Computed values

crystal  space group  system  functional  result
tetragonal Nb-Ru-Ti compound Nb$_3$Ru$_4$Ti  I4/mmm  on the lattice of Nb3Ru4Cu  PBEsol  average DOS within approximately ±0.2 eV of the Fermi level 1.261 states/eV per atom
cubic chromium nitride Cr$_4$N  Pm$\bar{3}$m  -  PBEsol  heat of formation -0.17 eV per atom